[DD-PBE0 on HSE06 geometries] zinc-blende GaP in F-43m, Sn on P's site, charge 0, spin 1/2, about C1 symmetry, nucleus: P with 4 Ga at 2.34 to 2.37 Å, 3.91 Å from the atom with the most spin (remark: the isotropic part lacks core polarization): ³¹P Fermi contact hyperfine constant = 37.5 MHz, b(³¹P) (A∥ = a + 2b) = 22.3 MHz
[PBEsol on HSE06 geometries] zinc-blende InP, Ga atom occupying a P lattice site, charge 0, spin 1, about C3v symmetry, nucleus: P with 4 In at 2.56 to 2.57 Å, 4.18 Å from the atom with the most spin, mean of 6 alike (remark: the ground state is unsure; the isotropic part lacks core polarization; in a test radical the isotropic part was over 25% off the all-electron value): ³¹P Fermi contact hyperfine constant = 32.7 MHz, b(³¹P) (A∥ = a + 2b) = 12.2 MHz